First-principles data

At the DFT (PBEsol) level, the orthorhombic CeCrS<sub>3</sub> (0 1 0) surface (Pnma, No. 62) (5.6 Å thick film) shows a surface energy γ of 0.99 J/m².